Co3Pd (#44) by DFT (PBEsol) => formation energy per atom 0.1 eV/atom
ZrTi2VSi2Ge2 (#25), superlattice with 1/1 periodicity by DFT (PBE) => formation energy per atom -0.4 eV/atom
HfVCN (#123) by SCAN (remark: doubtful: it includes the strain energy of another functional's geometry) => formation energy per atom -1.1 eV/atom
TiTe2, two-dimensional crystal by DFT (LDA) (remark: doubtful: it includes the strain energy of another functional's geometry) => formation energy per atom -0.6 eV/atom
WTeSe (#186) by rev-vdW-DF2 => formation energy per atom -0.3 eV/atom
La3Pb (#221) by PET-MAD-S 1.6 (machine-learned potential) => formation energy per atom -0.5 eV/atom
Hf2CoP (P21/m) by DFT (PBEsol) (remark: doubtful: it includes the strain energy of another functional's geometry) => formation energy per atom -1.0 eV/atom
AlInGaP2As (#25), superlattice with 1/1 periodicity by MS2 => formation energy per atom -0.4 eV/atom
HfZrTi2Ge4 (Pmm2), 2 + 2 superlattice by rev-vdW-DF2 => formation energy per atom -0.5 eV/atom
Ti2CoRuPt2Cu2 (#47), superlattice with 1/1 periodicity by DFT (PBEsol) => formation energy per atom -0.5 eV/atom
Sc2Nb2AuAg (Cm) by SevenNet-0 (machine-learned potential) => formation energy per atom -0.2 eV/atom
HfVRe (#74) by DFT (PBEsol) => formation energy per atom -0.4 eV/atom